Formula; System; Functional; Remark; Gibbs energy change from the separated reactants to the first intermediate (adduct) at 25 °C [kJ mol⁻¹]; G(product complex) − G(separated reactants) at 25 °C [kJ mol⁻¹]
aqueous cleavage of the Si-O bond of Si(OH)2-O in the ring Si(OH)2O(Si(OH)2O) (a cluster model of strained SiO2) by H3PO4; 3 added explicit waters, c(etchant) = 1 mol/L, along the associative path; ωB97M-V/SMD//B3LYP-D4; this method missed its lab check; -0.6; -78.0